DFT results

compound	space group	case	functional	remark	result	lab value
ZrVSnSe6	Cm	sheet, 2 layers	r2SCAN+D3(BJ)	-	calculated band gap 0.00 eV	-
HfW2Sn	P21/m	-	mBEEF	-	density of states within about 0.4 eV of the Fermi level 0.524 states/eV per atom	-
La2S3(010) surface	C2/m	film thickness 12.6 Å	HISS	-	calculated smallest direct gap 3.661 eV	bulk La2S3 (γ, Th3P4-defect structure, I-43d): optical gap 2.8 eV
ZrAgZn2(110) surface	Fm-3m	film thickness 9.0 Å	r2SCAN+SOC	-	work function 4.31 eV	-
Pd8CuIn2	-	(100) slab, around 13 Å in thickness, indices relative to the ordered structure's axes, outermost In exchanged for Ga	DFT (PBEsol)	-	density of states within about 0.2 eV of the Fermi level 0.598 states/eV per atom	-
Al2BP2As	I-4m2	-	PET-OMAD-S+D3(BJ) (machine-learned potential)	-	lowest optical phonon at the zone centre (negative if imaginary) 89.19 cm⁻¹	-
BaIrPtGa2(100) surface	P4/nmm	film thickness 10.9 Å	DFT-LDA	-	density of states within about 0.2 eV of the Fermi level 0.497 states/eV per atom	-
Rh7Co	Fm-3m	-	MS0	not the ground state	density of states within about 0.4 eV of the Fermi level 1.060 states/eV per atom; spin polarisation near the Fermi level 7.96 %; largest spin moment on one atom 2.256 μB	-